MgZn3SSe3 (P3m1)
functional: DFT (PBEsol)
static dielectric constant ε<sub>0</sub>: 9.2

BeCdO<sub>2</sub> (beryllium cadmium oxide) (Pmn2<sub>1</sub>)
functional: N12
static dielectric constant ε<sub>0</sub>: 11.8